Computed values

Boltzmann equation in r2SCAN gives ordered Ge0.125Si0.875O2 (space group P3121) an average frequency-normalised phonon broadening at room temperature at the r2SCAN level of 1.8 %.
Boltzmann equation in r2SCAN gives InAl11O17 (space group P63/mmc) (temperature: 300) an average frequency-normalised phonon broadening at room temperature at the r2SCAN level of 1.8 % and a proportion of the phonon thermal conductivity due to interband tunnelling at room temperature in r2SCAN of 13 %.
Boltzmann equation in r2SCAN predicts that Sm3O3(PO4) (space group C2/m) (temperature: 300) has an average frequency-normalised phonon broadening at room temperature at the r2SCAN level of 1.8 % and a r2SCAN BTE coherent share of κ_lat at room temperature of 21.35 %.
Boltzmann equation in r2SCAN gives B6 Ba1 N4 O4 (space group C2/c) (temperature: 300) an average frequency-normalised phonon broadening at room temperature at the r2SCAN level of 2.8 % and a r2SCAN BTE coherent share of κ_lat at room temperature of 8.16 %.